formula & theory & result \\
\hline
MoSe₂(0001) with a PbS(100) overlayer & r2SCAN+rVV10 & separation work 0.423 J m⁻²; smallest cross-interface atomic separation 3.56 angstrom; potential step due to the interface dipole -0.178 eV \\
Ti₂O(0001) with a Na(111) overlayer & r2SCAN+rVV10 & separation work 1.34 J m⁻²; smallest cross-interface atomic separation 2.30 angstrom; contact potential difference (CPD) -2.62 eV \\
ZnO(101̄0) with a GaF₃(011̄2) overlayer & r2SCAN+rVV10 & separation work 0.989 J m⁻²; smallest cross-interface atomic separation 1.94 angstrom; potential step due to the interface dipole 1.85 eV \\
Ni₃P(110) with a CuSe₂(101) overlayer & r2SCAN+rVV10 & separation work 1.54 J m⁻²; smallest cross-interface atomic separation 2.26 angstrom; contact potential difference (CPD) 0.442 eV \\
RbErS₂(101̄1) with a Cu₂HgGeS₄(110) overlayer & r2SCAN+rVV10 & separation work 0.627 J m⁻²; smallest cross-interface atomic separation 2.16 angstrom; potential step due to the interface dipole 2.05 eV \\
CrO₂(110) with a TiC(100) overlayer & r2SCAN+rVV10 & separation work 2.93 J m⁻²; smallest cross-interface atomic separation 1.40 angstrom; contact potential difference (CPD) -1.55 eV \\
P21/c ZrO2(110) on I4/mmm Sr4P2O(101), fit 2 & r2SCAN+rVV10 & separation work 1.45 J m⁻²; smallest cross-interface atomic separation 1.98 angstrom; potential step due to the interface dipole 1.57 eV \\
trigonal La₂O₃(0001) with a Cu₂MgSiS₄(110) overlayer & r2SCAN+rVV10 & separation work 0.674 J m⁻²; smallest cross-interface atomic separation 1.90 angstrom; potential step due to the interface dipole 1.11 eV \\